Simulation summary

CH8AsN3O4 (space group P2_1/c), under an applied pressure of 8 GPa
functional: DFT-LDA
computed band gap: 3.8 eV